{"compound": "Ni4Nb2O9", "space_group": "P-3c1, no. 165", "method": "r2SCAN+U", "theoretical minimum direct band gap [eV]": 3.16, "theoretical E_g (with SOC) [eV]": 3.02}